* m-HfO₂, Au at the Hf position (Au_Hf), total magnetic moment 0 μB for q = -3 and 1 μB for q = -4: DFT-HSE06 (remark: it has rearranged away from the named sites; one charge is never the lowest (negative U); the host also self-traps holes; such values missed their lab check) emission width at 0 K (hole capture at charge -4) 0.50 eV